Computed values

Within TPSS, cubic FeAlSr2O6 (space group Fm-3m, #225) (remark: not the ground state; doubtful: the cell and its end members may not have kept one structure) is found to have an energy of mixing from SrFeO3 and SrAlO3 in the Pm-3m structure of -33.49 meV/atom.